Calculated properties

At the RPBE on r2SCAN+rVV10 geometries level, Hf single atom + 21.8° 5/7 tilt GB (N-N bonds) in free-standing h-BN monolayer (remark: the same calculation in r2SCAN+rVV10 missed its lab check; the highest hop lies on one face, not in the crossing) shows a ΔETS for atom permeation, referenced to the gas-phase atom of 0.18 eV and a ΔETS for passing through the sheet (ref. adatom on pristine sheet) of 0.30 eV.
According to r2SCAN ΔSCF on r2SCAN+rVV10 geometries, an N atom (in C6H18N3Sn; bonded to 2 C and Sn) of the adsorbed product of the step O-H* + Sn(NMe2)4 → O-Sn(NMe2)3* + HNMe2 on HfO2(-111) (monoclinic, hydroxylated, 2.3 terminal OH + 2.3 bridging OH + 2.3 H2O per nm²) (coverage 0.76 per nm²) (remark: not checked against measurements; the product may have lower forms) has a N 1s core-level shift relative to N bonded to 2 C and Sn in gas-phase Sn(NMe2)4 of -1.01 eV, an initial-state term of the nitrogen 1s core-level shift (CLS), taking nitrogen bonded to 2 C and Sn in an isolated Sn[N(CH₃)₂]₄ molecule as zero of -0.25 eV and a screening contribution to the N 1s binding-energy shift relative to N bonded to 2 C and Sn in tetrakis(dimethylamido)tin vapour of -0.76 eV.
According to TASK, an interstitial O atom near the interface of a HfSiO4 layer on Si(001) (0.5 Å into the Si from interface 2, the lower (001) face of Si against HfSiO4, bonded to 3 Si at charge +2, bonded to 2 Si at charge -2) (remark: one site in one model; its rebonding leaves an atom further out short of a bond; not converged with the cell's size; its depth differs with its charge; the same calculation in HSE06 missed its lab check) has an effective electron correlation energy, U_eff, of the defect in charge state 0 of 7.04 eV.
At the harmonic transition-state theory on optB88-vdW//rev-vdW-DF2 level, AlH2(N(CH3)2)* → AlH(N(CH3)2)* + H* on Al/Ru-terminated RuAl(110) (remark: the same calculation in rev-vdW-DF2 missed its lab check on barriers) shows a 200 °C forward rate constant, log10(k/s⁻¹) of 12.3, a 300 °C forward rate constant, log10(k/s⁻¹) of 12.4, a 400 °C forward rate constant, log10(k/s⁻¹) of 12.6 and a log10 of the reactive sticking probability at 300 °C of 0.0.
According to HSE06 on r2SCAN geometries, an O atom (bonded to 4 Zn; 3.62 Å from the defect) at interstitial H (charge -1; as H on metal; nearest metals Ga at 1.7 Å, Zn at 1.7 Å, Ga at 2.6 Å, Zn at 2.9 Å and Zn at 3.3 Å) in amorphous Ga-Zn oxide (Ga:Zn = 1:2) (remark: such values missed their lab check; a learned potential made the glass; usually not the lowest form at this charge) has a ¹⁷O quadrupolar coupling constant C_Q of -2.55 MHz.
At the HSE06 ΔSCF on r2SCAN+rVV10 geometries level, an N atom (bonded to 2 H and C, and to Ti of the surface) of intact adsorbed aniline on clean anatase-TiO2(101) slab (coverage 0.86 per nm²) shows a N 1s binding energy (referenced to the vacuum level of the adsorbate-free surface, calibrated to one measured line) of 405.78 eV.
According to RPBE ΔSCF on r2SCAN+rVV10 geometries, a Si atom (in Cl2Si; bonded to 2 Cl, and to 2 Pt of the surface) of reacted SiH2Cl2 (split into Cl2Si (on Pt) and 2 × H (on Pt)) on pristine Pt(111) (coverage 0.94 per nm²) (remark: its lab check passed, but had no case like this; other products may be lower) has a Si 2p3/2 binding energy (referenced to the Fermi level, calibrated to one measured line) of 100.76 eV.
At the RPBE at r2SCAN's lattice level, a Ca–C defect pair (CaZr–CO) in monoclinic ZrO2 (charge -1, at a 3-fold site of O, C1 symmetry) shows a C–O bond length at the defect of 1.440 angstrom.
At the PBEsol on rescaled r2SCAN geometries level, a free-standing 0.66 nm thick (100) film of CoSi (P213) (12 atomic layers, both faces Co/Si-terminated and cut 0.87 Å above the next Co/Si layer, with 5.2 Cl atoms/nm² adsorbed in an ordered layer on the top face, 300 K, current along the more conductive in-plane <100> axis) (remark: not checked against measurements; a lower magnetic state may have been missed; functionals differ widely on its moments) shows a ballistic-limit G/W (chemical potential shift Δμ = -0.2 eV) of 2.37 G₀/nm, a ballistic-limit G/W (chemical potential shift Δμ = -0.1 eV) of 1.97 G₀/nm, a ballistic-limit G/W (chemical potential shift Δμ = +0.1 eV) of 4.14 G₀/nm and a ballistic-limit G/W (chemical potential shift Δμ = +0.2 eV) of 3.26 G₀/nm.
According to PBEsol on HSE06 geometries, a Mn–Ge defect pair (MnGa–GeGa) in wurtzite GaN (charge +1, spin 2, about C1 symmetry, nucleus: Mn with 4 N at 1.92 to 2.08 Å, part of the defect and with the most spin) has a local spin population from Voronoi analysis of 3.556 electrons.
At the CCSD(T)//ωB97X-D3(BJ) level, the gas-phase dissociative electron attachment e⁻ + Si(NMe2)2(OH) → Si(NMe2)(OH) + NMe2⁻ (remark: not checked against measurements) shows a 0 K thermochemical limit for the reaction of 1.37 eV.
At the r2SCAN on HSE06 geometries level, a Te–Pt defect pair (TeSi–PtSi) in diamond cubic Si (charge +1, spin 1/2, about Cs symmetry, nucleus: Te with 3 Si at 2.57 Å and 1 Pt at 2.59 Å, part of the defect, 2.59 Å from the atom with the most spin) shows a local spin population from Voronoi analysis of 0.009 electrons.
According to hybrid DFT (HSE06), La-site Ge (GeLa) in hexagonal La2O3 (P-3m1) (charge 0, spin 1/2, about C3v symmetry, nucleus: O with 1 Ge at 1.93 Å and 3 La at 2.51 to 2.56 Å, 1.93 Å from the atom with the most spin, mean of 3 alike) (remark: this charge is never the stable one) has a Np↑ − Np↓ in the atom's PAW sphere of 0.102 electrons.
According to PBE0-D3(BJ) on r2SCAN+rVV10 geometries, the reaction Si-N + HBr → Si-Br + H-N of one molecule with one Si-N bond in glassy Si4O5N2 (at one 1.73 Å bond picked as typical, with the attacked Si bonded to 2 O and 2 N, and the leaving N to 3 Si at angles of 123° and 125° to the bond) (remark: the same calculation in r2SCAN+rVV10 missed its lab check on reaction energies; a learned potential made the glass; the attacked bond doesn't fully break) has a product-state energy with the free molecule plus empty glass as the zero of energy (negative = more stable) of 0.47 eV.
At the LAK + Landauer transport level, Ni in the core of the Σ5 (001) CSL twist boundary in bcc Mo (substituting for Mo, 1.01 solute atoms per nm²) (remark: the same calculation in r2SCAN missed its lab check on pure metals' clean boundaries; may not be converged) shows an impurity-induced excess boundary resistance (resistance × area) of 0 fΩ m², a resistance-area product of 1.19 fΩ m², a R̄ of 58.7 % and an areal Landauer conductance of 0.4942 ×10¹⁵ S/m².
At the DFT-PBEsol level, P21/c Hf0.5Zr0.5O2 with 6.25% of the cations replaced by Lu, charge-balanced by O vacancies at 1.56% site concentration (clamped to the polar phase's (001) plane at 0% biaxial strain, in its own lowest orientation, one quasi-random Hf15Zr15Lu2O63 cell) (remark: not checked against measurements) shows a relative energy with respect to the ferroelectric Pca2_1 film of -42.0 meV per formula unit.